Formula; Space group; System; measured; Method; Remark; Result
SrN; P-62m; no spin; -; r²SCAN+rVV10; -; formation energy from the elements -0.5 eV per atom
Co1 Cr1 Li1 O7 P1; P1; -; -; r²SCAN+U; -; magnetic moment per atom 0.0 μB per atom
Hg1 Sn1 Yb1; P63mc; -; -; DFT (r2SCAN); -; magnetic moment per atom 0.0 μB per atom
Fe1 Hg4 Se5; Cm; -; -; DFT (r2SCAN); -; formation energy from the elements -0.2 eV per atom
B1 C1 Hf1 Ni1; Pm; -; -; DFT (r2SCAN); -; magnetic moment per atom 0.0 μB per atom
Bi1 Cu1 Hg1 O1 Se2; P21/m; -; -; r²SCAN+rVV10; -; calculated bandgap energy 0.0 eV
CoCl2; P-3m1; -; "CoCl2 (R-3m): cohesive energy = 3.47 eV per atom; CoCl2 (hexagonal, R-3m): density = 3.36 g/cm³ (298 K)"; r²SCAN+rVV10; -; "ρ_calc 3.72 g/cm^3; ΔE vs. competing phases 33 meV per atom; cohesive energy Ec 3.58 eV per atom"
F4 Pd1 Sr1; I4/mcm; -; -; hybrid DFT (HSE06); -; calculated minimum direct energy gap 3.61 eV
Ti2FeIrSb2; R3m; -; -; DFT (r2SCAN); the magnetic order is undecided; "largest site-resolved magnetic moment 1.90 μ_B; saturation magnetisation μ_0M_s 0.10 T; abs(P(EF)) 83 %; magnetic energy difference ΔE = E_other − EFM (lowest-energy other order) 1 meV per magnetic atom"
I1 N1 O1; Pnma; -; -; HSE06+D3; -; magnetic moment per atom 0.0 μB per atom
Br6 Re1 V1; P-62m; -; -; r²SCAN+U+rVV10; -; calculated minimum direct energy gap 1.06 eV
Nd2Dy4O9; Cm; -; -; hybrid DFT (HSE06); 4f levels left out; calculated bandgap energy 5.3 eV
H4 Mg3 O5; P-3m1; -; -; vdW-DF-cx; -; magnetic moment per atom 0.0 μB per atom
Ba4 Br4 F1 N1; I222; -; -; DFT (r2SCAN); -; formation energy from the elements -2.4 eV per atom
UPt2; Cmcm; -; UPt2 (phase not stated): band gap = 0 eV (a metal, no gap); DFT (r2SCAN); -; calculated bandgap energy 0.0 eV
F1 N1 Ta1; C2/m; -; -; DFT (r2SCAN); -; volume per atom 14 Å^3/atom
Li2 O4 Rb2 Sn1; P-1; -; -; hybrid DFT (HSE06); -; magnetic moment per atom 0.0 μB per atom
Br6 Mn1 Tc1; R-3; -; -; r²SCAN+U; -; "largest site-resolved magnetic moment 4.53 μ_B; saturation magnetisation μ_0M_s 0.11 T; magnetic energy difference ΔE = E_other − EFM (lowest-energy other order) -43 meV per magnetic atom"
Al1 F2 H1 O1; Cmm2; -; -; hybrid DFT (HSE06); -; calculated minimum direct energy gap 7.05 eV
NiAsSe; P213; -; NiAsSe (jolliffeite, Pa-3): density = 7.1 g/cm³ (calculated from X-ray cell); DFT (r2SCAN); -; "ρ_calc 7.08 g/cm^3; ΔE vs. competing phases -12 meV per atom; cohesive energy Ec 3.66 eV per atom; total DOS at the Fermi energy 0.52 per eV per atom"
Ir1 Sb2; P21/c; -; -; r²SCAN+rVV10; -; volume per atom 22 Å^3/atom
Cs2 I4 Ni1; I4/mmm; -; -; r²SCAN+U; -; "ρ_calc 4.52 g/cm^3; ΔE vs. competing phases 38 meV per atom"
Ba5 O11 Th2 Zn2; I4/mmm; -; -; DFT (r2SCAN); -; "ρ_calc 7.18 g/cm^3; ΔE vs. competing phases 36 meV per atom; cohesive energy Ec 5.79 eV per atom"
O2 Sr1; P63/mmc; -; -; DD-r²SCANH with spin-orbit coupling; -; offset of the lowest direct gap above the band gap computed with DD-r²SCANH 0.09 eV